We ran r²SCAN+rVV10 on Na3Li3MgI8 [R-3m] and found that its iodine 5p occupation number per atom is 5.7 and its centre of gravity of the occupied I 5p states with respect to the top of the valence band is -1.24 eV.
When Sn5W8O22 [P63/m] is calculated with r²SCAN+U, the effective mass of electrons is 2.90 m0.
When La2Mg4NiRu [Amm2] is calculated with DFT-r2SCAN, the energy width ΔE of the hyperbolic window is 0.00 eV and the average interband ε₂ between 800 and 2500 nm is 39.
When Sr3TeO6 [P21/c] is calculated with DFT-r2SCAN, the tellurium electric field gradient (Vzz) is -1.05 ×10²¹ V/m² and the Te-site field-gradient asymmetry parameter is 0.89.
When La2PtSn [Amm2] is calculated with DFT-r2SCAN, the cell volume per atom is 28.9 Å³/atom.
When Zr(H2PO4)(PO4)·2H2O [P21] is calculated with r²SCAN+rVV10, the calculated Eg^dir is 5.32 eV.
We ran DFT-r2SCAN on cubic Laves phase TaCr2 and found that its average net Bader charge per Ta atom is 0.72 e and its average net Bader charge per Cr atom is -0.36 e.
We ran DFT-r2SCAN on filled skutterudite PrRu4Sb12 and found that its average net Bader charge per Pr atom is 1.62 e, its average net Bader charge per Ru atom is -0.54 e and its average net Bader charge per Sb atom is 0.04 e.